First-principles data

Nb4BCP2 (P-3m1) by DFT-PBEsol => volume 13.5 Å³/atom
FeAsS (P21/c), biaxially strained by -4.5% in the (100) plane by DFT-PBE (remark: doubtful) => mean electron mass 1.96 m_e